Computed values

* anionic HF₂⁻ etching of the In-O bond of the In(OH)₂(H₂O)-OGa(OH)₂(H₂O) cluster (model of an In, Ga, Zn or Sn oxide, e.g. IGZO or ITO) in water, microsolvated by 3 extra waters, 1 mol/L etchant, metal binds the entering ligand first: LC-ωPBE-D3(BJ)/SMD//B3LYP-D4 (remark: this method missed its lab check; includes the metal's uptake of water; the metal may hold too few waters; forms with a further bridge, which can be much lower, were left out) Gibbs energy of the second transition state relative to the separated reactants (In-F forms, 25 °C) -26.8 kJ/mol
* aqueous-phase reaction SiH₃-SiH₃ + NH₂O⁻ (Si–Si cleavage, Si cluster model), associative attack at 1 molar etchant, with 3 more water molecules included explicitly: ωB97M-V/SMD//B3LYP-D4 (remark: this method missed its lab check; in ωB97M-V/SMD it lies below a neighboring minimum, so is no barrier from that side; the vibrations don't confirm a saddle) Gibbs energy of the second transition state relative to the separated reactants (Si-O forms and Si-Si breaks, 25 °C) 32.7 kJ/mol
* NH₃-mediated Si–Ge bond hydrolysis in Si(OH)₃–GeH₃ (SiGe cluster model) in water, associative attack at 1 molar etchant, with 3 more water molecules included explicitly: PBE0-D3(BJ)/SMD//B3LYP-D4 (remark: this method missed its lab check; in ωB97M-V/SMD it lies below a neighboring minimum, so is no barrier from that side) Gibbs energy of the second transition state relative to the separated reactants (H transfer, 25 °C) 48.2 kJ/mol, Gibbs energy of the third transition state relative to the separated reactants (Si-Ge breaks, 25 °C) 41.9 kJ/mol
* aqueous Ge-Si scission with NH₂O⁻ as the etching species (Ge(SiH₃)₂(OH)-SiH₃ cluster for SiGe), associative attack at 1 molar etchant, with 3 more water molecules included explicitly: LC-ωPBE-D3(BJ)/SMD//B3LYP-D4 (remark: this method missed its lab check; no saddle was found, so a constrained structure stands in for it) Gibbs energy of the second transition state relative to the separated reactants (Ge-Si breaks, 25 °C) 103.7 kJ/mol
* aqueous-phase Si–F bond cleavage by H2O in a Si(SiH₃)₃–F cluster representing silicon after halogen etching, associative reaction in pure water with 6 more waters included explicitly: r2SCAN-D4/SMD//B3LYP-D4 (remark: this method missed its lab check; no saddle was found, so a constrained structure stands in for it) Gibbs energy of the second transition state relative to the separated reactants (Si-F breaks, 25 °C) 47.4 kJ/mol
* aqueous oxidation of the Si-H bond of Si(SiH₃)(OH)₂-H (a cluster model of silicon) by H₂O₂ with HF, +3 explicit H2O, [preassociated etchant] = 1 M, stepwise oxidation: ωB97M-V/SMD//B3LYP-D4 (remark: this method missed its lab check; probably too high, as this functional overestimates saddles with a long O-O bond) Gibbs energy of the second transition state relative to the separated reactants (H-O forms, Si-H breaks, O-O breaks and 2 H transfers, 25 °C) 115.6 kJ/mol
* wet-etch cleavage of the B–N linkage in B(NH₂)₂–NHB(NH₂)₂ by HF in aqueous solution, a cluster model for boron nitride, associative attack at 1 molar etchant, with 3 more water molecules included explicitly: ωB97M-V/SMD//B3LYP-D4 (remark: this method missed its lab check; in ωB97M-V/SMD it lies below a neighboring minimum, so is no barrier from that side) Gibbs energy of the second transition state relative to the separated reactants (H transfer, 25 °C) 25.6 kJ/mol, Gibbs energy of the third transition state relative to the separated reactants (H transfer, 25 °C) 23.0 kJ/mol
* Sn–O bond cleavage in Sn(OH)-OSnOH (a cluster model of SnO) by HF together with H₃O⁺ in aqueous solution, explicit solvation by 3 extra waters, 1 molar etchant in preassociated form, bond from metal to entering group formed first: PBE0-D3(BJ)/SMD//B3LYP-D4 (remark: this method missed its lab check; no saddle was found, so a constrained structure stands in for it; includes the metal's uptake of water; the metal may hold too few waters; forms with a further bridge, which can be much lower, were left out) Gibbs energy of the second transition state relative to the separated reactants (Sn-O breaks, 25 °C) -114.8 kJ/mol
* aqueous H₂O₂ oxidation of the Si–H bond of SiH₂(NH₂)–H as a molecular model of hydrogen-rich nitride or polysilazane, with 3 extra water molecules treated explicitly, 1 mol L⁻¹ etchant, oxidation via a multistep mechanism: ωB97M-V/SMD//B3LYP-D4 (remark: this method missed its lab check; probably too high, as this functional overestimates saddles with a long O-O bond) Gibbs energy of the second transition state relative to the separated reactants (H-O forms, Si-H breaks and O-O breaks, 25 °C) 77.1 kJ/mol
* HF₂⁻-mediated Si–N bond breaking in the Si(NH₂)₂F-NHSiH₃ cluster model of silicon nitride in water, associative attack at 1 molar etchant, with 6 more water molecules included explicitly: LC-ωPBE-D3(BJ)/SMD//B3LYP-D4 (remark: this method missed its lab check) Gibbs energy of the second transition state relative to the separated reactants (Si-O forms, 25 °C) 17.1 kJ/mol, Gibbs energy of the second intermediate relative to the separated reactants (adduct, 25 °C) 8.1 kJ/mol, Gibbs energy of the third transition state relative to the separated reactants (2 H transfers, 25 °C) 8.8 kJ/mol
* aqueous Ge-Si scission with OH⁻ as the etching species (GeH₂F-SiH₃ cluster for SiGe), associative attack at 1 molar etchant, with 3 more water molecules included explicitly: ωB97M-V/SMD//B3LYP-D4 (remark: this method missed its lab check; no saddle was found, so a constrained structure stands in for it) Gibbs energy of the second transition state relative to the separated reactants (Ge-Si breaks, 25 °C) 83.1 kJ/mol, Gibbs energy of the third transition state relative to the separated reactants (Ge-O forms, 25 °C) 79.3 kJ/mol
* wet chemical oxidation of the Al-N bond in AlN (cluster model Al(OH)₂(H₂O)-NH₂) by aqueous H₂O₂, with 3 extra water molecules treated explicitly, 1 mol L⁻¹ etchant, oxidation via a multistep mechanism: ωB97M-V/SMD//B3LYP-D4 (remark: this method missed its lab check; probably too high, as this functional overestimates saddles with a long O-O bond; includes the metal's uptake of water; the metal may hold too few waters) Gibbs energy of the second transition state relative to the separated reactants (N-O forms, Al-N breaks, O-O breaks and H transfer, 25 °C) 150.7 kJ/mol
* the aqueous cleavage of the Si-N bond of Si(NHSiH3)F2-NHSiH3 (a cluster model of silicon nitride) by two HF, 3 further explicit waters, etchant at 1 mol/L, its parts already together, associative path: r2SCAN-D4/SMD//B3LYP-D4 (remark: this method missed its lab check; in ωB97M-V/SMD it lies below a neighboring minimum, so is no barrier from that side) Gibbs energy of the second transition state relative to the separated reactants (H transfer, 25 °C) 3.1 kJ/mol, Gibbs energy of the third transition state relative to the separated reactants (H transfer, 25 °C) 2.1 kJ/mol, Gibbs energy of the fourth transition state relative to the separated reactants (Si-O forms, 25 °C) 10.9 kJ/mol
* Si–Ge bond cleavage in SiH₂(GeH₃)-GeH₃ (a cluster model of SiGe) by HF together with H₃O⁺ in aqueous solution, associative reaction path, 1 M etchant as a preformed complex, 3 added explicit waters: r2SCAN-D4/SMD//B3LYP-D4 (remark: this method missed its lab check; no saddle was found, so a constrained structure stands in for it; in ωB97M-V/SMD it lies below a neighboring minimum, so is no barrier from that side) Gibbs energy of the second transition state relative to the separated reactants (Si-Ge breaks, 25 °C) 134.5 kJ/mol
* H₃PO₄ attack on a Si(OSiH₃)(OH)₂-OSiH₃ cluster representing SiO₂ with Si–O bond rupture in aqueous medium, associative attack at 1 molar etchant, with 4 more water molecules included explicitly: PBE0-D3(BJ)/SMD//B3LYP-D4 (remark: this method missed its lab check; in ωB97M-V/SMD it lies below a neighboring minimum, so is no barrier from that side) Gibbs energy of the second transition state relative to the separated reactants (H transfer, 25 °C) 65.0 kJ/mol, Gibbs energy of the third transition state relative to the separated reactants (Si-O breaks, 25 °C) 67.8 kJ/mol
* NH₂O⁻-induced Si–Si bond breaking in water at a Si(OH)-Si vertex of the H-passivated Si10 cage mimicking Si(111), associative attack at 1 molar etchant, with 3 more water molecules included explicitly: ωB97M-V/C-PCM//B3LYP-D4 (remark: this method missed its lab check; no saddle was found, so a constrained structure stands in for it) Gibbs energy of the second transition state relative to the separated reactants (Si-Si breaks, 25 °C) -2.6 kJ/mol